{"formula": "polar orthorhombic (Pca21) HfO2 with Cr on 12.5% of the cation sites and compensating vacancies on 3.12% of the O sites", "case": "stress-free, one quasi-random Hf28Cr4O62 cell, single domain, axis 1 the long one and 3 along the polarization as counted from fluorite", "xc": "HSE06 hybrid DFT", "remark": "not checked against measurements", "elastic constant C11 [GPa]": 345, "elastic constant C22 [GPa]": 387, "elastic constant C33 [GPa]": 394, "elastic constant C23 [GPa]": 133, "elastic constant C13 [GPa]": 103, "elastic constant C12 [GPa]": 137}
{"formula": "amorphous InGaZnO4 of low density (5.53 g/cm³)", "case": "O atom (bonded to 1 Ga and 3 Zn at 1.89 to 2.20 Å), defect-free, quenched sample 3", "xc": "HSE06 on r²SCAN geometries", "remark": "such values missed their lab check; a learned potential made the glass", "quadrupole coupling C_Q of ¹⁷O [MHz]": -1.79}
{"formula": "vacancy of O at the head-to-tail 90° domain wall on (101) in tetragonal PbTiO3", "case": "q = +2, defect at (x, y, z) = (0.5, 0, 0.5) in the nonpolar parent cell, 1 defect/89 Å² of DW", "xc": "r²SCAN on r²SCAN+rVV10 geometries", "remark": "not checked against measurements; the periodic cell distorts the wall's potential step; uncorrected for its images' field, which can attract the wall", "binding energy to the wall (positive if they attract) [eV]": 0.252, "size of its energy difference between the two domains [eV]": 0.002}
{"formula": "F* on N/Ti-terminated TiN(100)", "xc": "r²SCAN+rVV10//rev-vdW-DF2", "remark": "the same calculation in rev-vdW-DF2 missed its lab check on binding energies", "harmonic free energy of adsorption at 10 Pa (200 °C) [eV]": -4.52, "harmonic free energy of adsorption at 10 Pa (300 °C) [eV]": -4.31, "harmonic free energy of adsorption at 10 Pa (400 °C) [eV]": -4.11}
{"formula": "CH3CH2CH* → CH3CH2C* + H* on Ru(0001)", "xc": "RPBE//rev-vdW-DF2", "activation barrier from the adsorbed reactant [eV]": 0.03}
{"formula": "SiOCH model surface of methylated a-SiO2 (2.8 Si-CH3/nm², 1.4 OH/nm²)", "case": "reaction HexSH → C6H13S* + H* (by S-H scission, opening one of the surface's Si-O bonds; HexSH = hexanethiol), in-plane cell area 1.45 nm²", "xc": "r²SCAN+rVV10", "remark": "not checked against measurements; one patch of a glass that a learned potential made; the slab may have a lower form", "reaction energy (from the separated reactants to the adsorbed products) [eV]": 0.94}
{"formula": "a free-standing (100) film of 6 cation layers cut from monoclinic (P21/c) HfO2", "case": "with 2 H2O taken up on each face per 27 Å² cell", "xc": "one-shot HSE06 on r²SCAN+rVV10 orbitals and geometries", "remark": "the same calculation in r2SCAN+rVV10 missed its lab check", "surface energy (mean of both faces, relative to the crystal and free H2O at 0 K) [J/m2]": 0.00, "energy change from the bare film (per H2O taken up, negative if favorable) [eV]": -1.553}
{"formula": "Si", "sg": "Fd-3m", "case": "ordered alloy with As on 1 of 32 Si sites, neutral Si31As cell of symmetry I-43m, in tension along [111], other stresses relaxed", "xc": "RPBE", "remark": "not checked against measurements; earlier instabilities weren't tested", "ideal tensile strength (first peak of the true stress) [GPa]": 16.1, "engineering tensile strain at the peak stress [%]": 17.5, "change in the ideal tensile strength from the pure host's [%]": -12.1}
{"formula": "corundum (aluminum(III) oxide)", "case": "N_O–C_O center, charge -1, C1 symmetry, local vibrational mode: the only one", "xc": "r2SCAN meta-GGA", "remark": "its lab check passed, but had no case like this", "harmonic wavenumber [cm-1]": 992, "harmonic wavenumber (¹³C in place of ¹²C at the defect's C) [cm-1]": 963, "harmonic wavenumber (¹⁵N in place of ¹⁴N at the defect's N) [cm-1]": 991}
{"formula": "single N atom inserted into amorphous Ta4N5", "case": "in one cell, at the highest saddle of the easiest endless path, with nearby atoms N 1.47, Ta 2.04, Ta 2.20, Ta 2.32, Ta 2.49 Å away, without zero-point energy", "xc": "RPBE on rescaled r²SCAN geometries", "remark": "not checked against measurements; exchange with the host's own atoms wasn't searched, and may be easier; for H in metallic glasses such barriers are mostly above the measured ones; a learned potential made the glass", "activation energy of permeation (per atom, from N2 gas) [eV]": 2.47, "activation energy of diffusion [eV]": 3.67}
{"formula": "TiO2 with an amorphous structure", "case": "one H2O molecule", "xc": "r²SCAN+rVV10", "remark": "not checked against measurements; a learned potential made the glass; for the intact gas, which may also react with the glass", "solution energy at the lowest site (from the free gas, negative if bound, median over 5 cells) [eV]": -0.79, "solution energy at the lowest site with zero-point energy (from the free gas, negative if bound, median over 5 cells) [eV]": -0.67}
{"formula": "C2H4* → 2 CH2* on Al/Co-terminated CoAl(110)", "xc": "harmonic transition-state theory on optB88-vdW//rev-vdW-DF2", "remark": "the same calculation in rev-vdW-DF2 missed its lab check on barriers; the program warned about an electronic state", "log10 of the forward rate constant in s⁻¹ (200 °C)": 0.4, "log10 of the forward rate constant in s⁻¹ (300 °C)": 2.7, "log10 of the forward rate constant in s⁻¹ (400 °C)": 4.3, "log10 of the backward rate constant in s⁻¹ (300 °C, per site at unit coverages)": 6.3, "log10 of the reaction probability per collision from the gas (300 °C)": -3.6}
{"formula": "unsupported (010) nanosheet comprising 6 cationic layers of orthorhombic Pca21-ZrO2", "case": "polar c axis, 1 O replaced with Cl (2 Cl per O) on each face of a 27 Å² surface cell", "xc": "r²SCAN+rVV10", "remark": "not checked against measurements", "spacing between cation layers 1 and 2 (counted from the surface, mean of both faces) [Å]": 2.343, "spacing between cation layers 2 and 3 (counted from the surface, mean of both faces) [Å]": 2.709, "spacing between cation layers 3 and 4 (counted from the surface, mean of both faces) [Å]": 2.351}
{"formula": "a-Si3N4 surface bearing 4.3 NH2 groups and 4.3 NH groups per nm²", "case": "reaction N-H* + MoO2Cl2 → N-MoO2Cl* + HCl at a full inhibitor layer of HCOOH (bound by HCOOH + NH2* → CHO2* + NH3; 4.3 per nm²), less one molecule per cell,, in-plane cell area 1.16 nm², pressure of the gas 10 Pa", "xc": "transition-state theory on r²SCAN+rVV10", "remark": "not checked against measurements; its edge-sharing tetrahedra may be unusually reactive; one patch of a glass that a learned potential made; the slab has a lower form; with estimated vibrations", "Arrhenius activation energy of the reaction from the adsorbed state (400 °C) [eV]": 1.25, "log10 of the prefactor of the reaction from the adsorbed state in s⁻¹ (400 °C)": 13.2, "log10 of the rate constant of the reaction from the adsorbed state in s⁻¹ (400 °C)": 3.8, "log10 of the reverse rate constant in s⁻¹ (400 °C)": 7.7, "Arrhenius activation energy of desorption of the gaseous product (400 °C) [eV]": 0.44, "log10 of the prefactor of desorption of the gaseous product in s⁻¹ (400 °C)": 14.7}
{"formula": "bare Cu(111)", "case": "reaction [C5H3N]H* + RuO4 → [C5H3N]ORuO2(OH)* at a full inhibitor layer of pyridine (bound by pyridine → C5H4N* + ½ H2; 4.7 per nm²), 1.48 nm² cell, gas at 10 Pa", "xc": "transition-state theory on r²SCAN+rVV10", "remark": "not checked against measurements; with estimated vibrations", "log10 of the net rate per site in s⁻¹, ignoring competing reactions (150 °C)": -8.9, "log10 of the net rate per site in s⁻¹, ignoring competing reactions (250 °C)": -4.7, "log10 of the net rate per site in s⁻¹, ignoring competing reactions (350 °C)": -2.2}
{"formula": "NO/Ir(211)", "xc": "r²SCAN+rVV10//rev-vdW-DF2", "remark": "the same calculation in rev-vdW-DF2 missed its lab check on binding energies", "harmonic free energy of adsorption at 10 Pa (200 °C) [eV]": -1.83, "harmonic free energy of adsorption at 10 Pa (300 °C) [eV]": -1.59, "harmonic free energy of adsorption at 10 Pa (400 °C) [eV]": -1.36}
{"formula": "gas-phase dissociative electron attachment e⁻ + GaMe2(SiCl3) → GaMe(SiCl3) + CH3⁻", "xc": "B2GP-PLYP-D3(BJ)//ωB97X-D3(BJ)", "remark": "not checked against measurements", "thermochemical threshold energy at 0 K [eV]": 3.16}
{"formula": "gas-phase oxidative addition of HCl to MoI4 to form MoHClI4", "xc": "ωB97X-D3(BJ)", "Cl-H distance (broken bond, in the product) [Å]": 3.61, "Cl-H Mayer bond order (broken bond, in the product)": 0.02, "Mo-Cl distance (new bond in the product) [Å]": 2.26, "Mo-Cl Mayer bond order (new bond in the product)": 1.13, "Mo-H distance (new bond in the product) [Å]": 1.63, "Mo-H Mayer bond order (new bond in the product)": 0.76}
{"formula": "bond-breaking step MoF5* → MoF4* + F* on boron-precovered molybdenum (110), 23.2 B nm⁻²", "case": "slab cell with a surface area of 1.12 nm²", "xc": "r²SCAN+rVV10//rev-vdW-DF2", "remark": "the same calculation in rev-vdW-DF2 missed its lab check on clean surfaces' barriers; the saddle has no imaginary mode on a rigid slab", "energy of the transition state relative to the gas-phase reactant [eV]": -2.12, "energy of the transition state less that on the clean surface, both relative to the gas [eV]": 2.32}
{"formula": "the gas-phase dissociative ionization e⁻ + HiPr-fmd → (CH3)2CHNCHNH + iPr⁺ + 2 e⁻", "case": "parent molecule: N,N'-diisopropylformamidine", "xc": "B2GP-PLYP-D3(BJ)//ωB97X-D3(BJ)", "remark": "this method's mean absolute error is over its lab check's limit", "thermochemical threshold energy at 0 K [eV]": 10.81}
{"formula": "the gas-phase dissociation PhOMe⁻ (in loosely held pieces) → C7H7O⁻ (SMILES [CH2]Oc1ccccc1) + H", "case": "parent molecule: anisole", "xc": "ωB97M-V//ωB97X-D3(BJ)", "remark": "not checked against measurements; the ion is at best metastable", "dissociation energy at 0 K [eV]": 3.16}